Calculated properties

| Compound | Space group | Method | Density of states at the Fermi level [per eV per atom] |
|---|---|---|---|
| Ga2Zn2Cu5 | C2/m | r2SCAN | 0.26 |